{"formula": "Zr", "sg": "No. 194", "case": "solute Cu atoms", "xc": "DFT (r2SCAN)", "remark": "this method missed its lab check; this route is in doubt", "equilibrium activation energy for diffusion by the interstitial mechanism, relative to its most stable site [eV]": 1.22}
{"formula": "TiN", "sg": "Fm-3m", "case": "dissolved W, rich limits set by the pure elements or spontaneous vacancies, ignoring other compounds", "xc": "PBEsol on r2SCAN geometries", "remark": "not checked against measurements", "activation energy for interstitial diffusion at equilibrium under Ti-rich conditions, referenced to the most stable site [eV]": 10.59, "activation energy for interstitial diffusion at equilibrium under N-rich conditions, referenced to the most stable site [eV]": 13.13}
{"formula": "N1 V1", "sg": "No. 187", "case": "solute Ru atoms, rich limits set by the pure elements or spontaneous vacancies, ignoring other compounds", "xc": "optB86b-vdW on r2SCAN geometries", "remark": "not checked against measurements; this route is in doubt", "activation energy for interstitial diffusion at equilibrium under V-rich conditions, referenced to the most stable site [eV]": 9.53, "activation energy for interstitial diffusion at equilibrium under N-rich conditions, referenced to the most stable site [eV]": 12.27}
{"formula": "Mo1 P1", "sg": "No. 187", "case": "solute Ru atoms, rich limits set by the pure elements or spontaneous vacancies, ignoring other compounds", "xc": "optB86b-vdW on r2SCAN geometries", "remark": "not checked against measurements", "activation energy for interstitial diffusion at equilibrium under Mo-rich conditions, referenced to the most stable site [eV]": 6.06, "activation energy for interstitial diffusion at equilibrium under P-rich conditions, referenced to the most stable site [eV]": 7.43}